| Crystal | Symmetry | Functional | Result |
|---|---|---|---|
| tetragonal CuGa2LaRu | P4/nmm, tetragonal | r²SCAN | bulk modulus 93 GPa |
| monoclinic Ga2La8Pd | C2/m, monoclinic | r²SCAN | plasma frequency 2.07 eV; rms Fermi velocity 2.64 ×10⁵ m/s; resistivity times mean free path 32.0 ×10⁻¹⁶ Ω m²; lowest plasma frequency 1.72 eV; highest plasma frequency 2.27 eV; resistivity times mean free path along best axis 27.8 ×10⁻¹⁶ Ω m² |
| UNi2Si2 | I4/mmm | r²SCAN | plasma frequency 3.34 eV; rms Fermi velocity 3.34 ×10⁵ m/s; resistivity times mean free path 16.7 ×10⁻¹⁶ Ω m²; lowest plasma frequency 2.45 eV; highest plasma frequency 3.70 eV; resistivity times mean free path along best axis 13.4 ×10⁻¹⁶ Ω m² |
| monoclinic PaS4Tl5 | C2/m, monoclinic | r2SCAN+rVV10 | nearest neighbours (Pa–S) 2.72 Å; nearest neighbours (Tl–S) 2.92 Å |
| Cs3Cd2PuCl9 | P-3m1 | r2SCAN+rVV10 | formation energy -2.03 eV per atom |
| monoclinic GeSiTi | C2/c, monoclinic | r²SCAN | field gradient Vzz (Ti) 1.48 ×10²¹ V/m²; field gradient's asymmetry (Ti) 0.86; quadrupole coupling size (Ti) 8.83 MHz; highest NQR line (Ti) 1.74 MHz; field gradient Vzz (Ge) -9.93 ×10²¹ V/m²; field gradient's asymmetry (Ge) 0.48 |
| Ge(SO3)2 | P21/c | r²SCAN | elastic constant (C44) 79.7 GPa; elastic constant (C55) 54.2 GPa; elastic constant (C66) 27.0 GPa; elastic constant (C15) 8.2 GPa; elastic constant (C25) 2.8 GPa; elastic constant (C35) 1.8 GPa |
| cubic NiO6Sr2Ti | Fm-3m, cubic | r2SCAN+U | bulk modulus 185 GPa |
| cubic Au2MgSc | Fm-3m, cubic | r²SCAN | mean Bader basin volume (Sc) 10.7 Å³; mean Bader basin volume (Mg) 5.9 Å³; mean Bader basin volume (Au) 28.5 Å³ |
| CaLa2Fe3O9 | Pnma | HSE06 | theoretical least direct gap 0.87 eV |
| monoclinic Co3O6Tl | C2/m, monoclinic | r2SCAN+U shifted to the HSE06 gap | refractive index at 589 nm (at 6° from a) 2.73; refractive index at 589 nm (along b) 2.75; refractive index at 589 nm (nearly perpendicular to the ab plane) 2.99 |
| trigonal Sc3Zn8Zr | P3m1, trigonal | r²SCAN | plasma frequency 3.17 eV; rms Fermi velocity 3.38 ×10⁵ m/s; resistivity times mean free path 17.7 ×10⁻¹⁶ Ω m²; lowest plasma frequency 3.01 eV; highest plasma frequency 3.24 eV; resistivity times mean free path along best axis 17.3 ×10⁻¹⁶ Ω m² |
| rhombohedral As6CaO24Ti4 | R-3, rhombohedral | r²SCAN | theoretical least direct gap slope with log volume -3.35 eV; hydrostatic bulk modulus 58.3 GPa |
| monoclinic AsBaF | C2/m, monoclinic | r2SCAN+rVV10 | interband ε2 (3 eV) 5.2; interband ε2 (5 eV) 4.8 |
| Sr2CaZn2 | P4/mbm | r²SCAN | shear modulus 10.4 GPa; Young's modulus 27.5 GPa; Poisson ratio 0.32; density 3.45 g/cm³; hydrostatic bulk modulus 25.0 GPa; universal anisotropy index 0.83 |
| tetragonal AsFrNa2S4 | I-42m, tetragonal | r2SCAN+rVV10 | hole mass (in the ab plane) 1.6 m_e; hole mass (along c) 3.0 m_e |